Computed values

Within r²SCAN, BiRu2O7 (I2_12_12_1) is found to have a crystallographic density Dx of 6.58 g/cm3, an energy above the lowest-energy combination of other phases of 94 meV atom⁻¹, an atomization energy per atom of 4.46 eV/atom and a density of states at the Fermi level of 0.17 per eV per atom.